Simulation summary

Al2BPAs2 (P3m1), (11-20) surface, 5.6 Å film by HISS+SOC → IP 5.4 eV